Sr2AgGaO4 (P4/mmm), +3% shear strain between [110] and [001] by PBE → E(ε) − E(0) 0.658 meV per atom, τ 0.453 GPa